Simulation summary

Compound  Case  Method  Remark  Result
P-doped (10-11)[1-210] symmetric tilt GB in hcp Ru  one solute per 0.66 nm² of boundary area  DFT-r2SCAN  only its sign was checked against measurements  ΔW_sep per solute atom (Rice-Wang), as-cleaved solute site, negative for embrittlement -1.26 eV; Δ(2γ_int), solute left at its as-cleaved site -0.31 J m⁻²
Ag at the Σ9 (221)[1-10] symmetric tilt grain boundary in fcc Cu  one solute atom per 0.77 nm²  DFT-r2SCAN  only its sign was checked against measurements  ΔW_sep per solute atom (Rice-Wang), as-cleaved solute site, negative for embrittlement -0.31 eV; Δ(2γ_int), solute left at its as-cleaved site -0.06 J m⁻²
O at the Σ7 (321)[-111] symmetric tilt grain boundary in bcc Mo  one solute atom per 0.93 nm²  DFT-r2SCAN  only its sign was checked against measurements  effect of solute on work of separation, per solute atom, Rice-Wang (positive = cohesion-enhancing, negative = embrittling), ground-state solute site on either fracture surface -1.76 eV; Δ(2γ_int), solute at its most stable site on either fracture surface -0.30 J m⁻²
Mo at the Σ5 (210)[001] symmetric tilt grain boundary in fcc Rh  one solute atom per 0.81 nm²  DFT-PBEsol  only its sign in r2SCAN was checked against measurements  ΔW_sep per solute atom (Rice-Wang), as-cleaved solute site, negative for embrittlement 0.30 eV